1. GaFeCrV in F-43m, cubic: DFT (r2SCAN) formation energy -0.10 eV atom⁻¹